- Y₄N₃ (R3̄m), pressure: 4 GPa: PET-OMat-S (machine-learned potential) average volume per atom 16.8 A^3/atom
- CaMg₅As₄ (P3̄m1): MVS calculated electronic band gap 1.88 eV
- V3MoC4 (Imma): PBEsol density of states N(E) averaged over approximately EF ± 0.4 eV 0.557 states/eV per atom, highest zone-center phonon frequency of the computed cell 696.3 1/cm, energy relative to the P4/mmm ordering -6.450 meV per atom
- LaBi₂O₄Cl (P4/mmm): r2SCAN average volume per atom 17.9 A^3/atom
- CoPd₃ (Cmmm): r2SCAN net spin moment 0.78 μB/atom; vs lab value: CoPd3 (phase not stated): saturation moment per atom 0.85 μB (extrapolated to 0 K and infinite field, magnetic induction)
- ordered HfS₁.₅Se₀.₅, 2D form: HSEsol calculated electronic band gap 1.63 eV
- VRh₇ (P6̄m2): SevenNet-l3i5 (machine-learned potential) (remark: without LO-TO splitting) maximum zone-center phonon frequency (no LO-TO splitting) 239 1/cm
- CsYbS₂ (P6₃/mmc): r2SCAN average volume per atom 27.9 A^3/atom
- WMoIrCu (Pmm2), +1% uniaxial strain along [010]: r2SCAN calculated electronic band gap 0.00 eV
- CoPtNi2Si5 (Imm2), +4.5% biaxial strain in the (001) plane: r2SCAN average volume per atom 13.7 A^3/atom
- W₂Si₃C₅ (Imm2): HSE06 calculated electronic band gap 0.00 eV
- MnPdGa₂ (P4/mmm): PBEsol (remark: not the ground state) lowest optical phonon frequency at Γ (imaginary shown as negative) 88.52 1/cm